DFT results

LAK on r²SCAN geometries run on Zn2SnO4 (P4122), with 12.5% of Zn replaced by Ga (3.1 × 10^21 cm^-3), r2SCAN cell dimensions of the dopant-free crystal, periodic neutral dopants on 6-coordinate sites with O ligands, local point group 2, spin-orbit effects excluded (remark: the same calculation in HSE06 missed its lab check; another form is close in energy, and other methods may prefer it) finished: rise of the absorption edge (undoped host with as many electrons in rigid bands) = 1.902 eV, optical effective mass (undoped host with as many electrons in rigid bands) = 0.575 m_e, unscreened plasma energy (undoped host with as many electrons in rigid bands) = 2.72 eV
r2SCAN meta-GGA run on F-43m InSb containing 4.5×10²⁰ cm⁻³ of S_Sb defects (3.12% of Sb sites), ordered doping with neutral centers, lattice parameters constrained to undoped r2SCAN+rVV10 values, excluding spin-orbit coupling (remark: the same calculation in HSE06 missed its lab check; the sampled k-points may miss some valleys) finished: rise of the absorption edge (undoped host with as many electrons in jellium) = 1.009 eV, optical effective mass (undoped host with as many electrons in jellium) = 0.180 m_e, unscreened plasma energy (undoped host with as many electrons in jellium) = 1.86 eV
TASK on r²SCAN geometries run on diamond-structure Ge (Fd-3m) in which V replaces 0.781% of the atoms (N_V = 3.4×10²⁰ cm⁻³), periodic neutral impurities, r2SCAN lattice of the undoped host, spin-orbit coupling neglected, conduction band minimum taken at the L point (remark: the same calculation in HSE06 missed its lab check) finished: rise of the absorption edge (undoped host with as many holes in rigid bands) = 0.450 eV, optical effective mass (undoped host with as many holes in rigid bands) = 0.249 m_e, unscreened plasma energy (undoped host with as many holes in rigid bands) = 1.38 eV
r2SCAN meta-GGA run on Se-doped In2O3 (Ia-3, 6.25% of In sites substituted, 1.9×10²¹ cm⁻³), r2SCAN cell dimensions of the dopant-free crystal, periodic neutral dopants on 6-coordinate sites with O ligands, local point group 1, spin-orbit effects excluded (remark: the same calculation in HSE06 missed its lab check; another form is close in energy, and other methods may prefer it) finished: rise of the absorption edge (undoped host with as many electrons in rigid bands) = 1.716 eV, optical effective mass (undoped host with as many electrons in rigid bands) = 0.463 m_e, unscreened plasma energy (undoped host with as many electrons in rigid bands) = 2.38 eV
HSE06 on r²SCAN geometries run on F-43m InSb containing 9.0×10²⁰ cm⁻³ of Se_Sb defects (6.25% of Sb sites), ordered doping with neutral centers, lattice parameters constrained to undoped r2SCAN+rVV10 values, excluding spin-orbit coupling (remark: this method missed its lab check) finished: rise of the absorption edge (undoped host with as many electrons in rigid bands) = 1.222 eV, optical effective mass (undoped host with as many electrons in rigid bands) = 0.201 m_e, unscreened plasma energy (undoped host with as many electrons in rigid bands) = 2.49 eV
TASK on r²SCAN geometries run on F-43m InSb containing 4.5×10²⁰ cm⁻³ of Te_Sb defects (3.12% of Sb sites), ordered doping with neutral centers, lattice parameters constrained to undoped r2SCAN+rVV10 values, excluding spin-orbit coupling (remark: the same calculation in HSE06 missed its lab check; the sampled k-points may miss some valleys) finished: rise of the absorption edge (undoped host with as many electrons in jellium) = 1.076 eV, optical effective mass (undoped host with as many electrons in jellium) = 0.191 m_e, unscreened plasma energy (undoped host with as many electrons in jellium) = 1.80 eV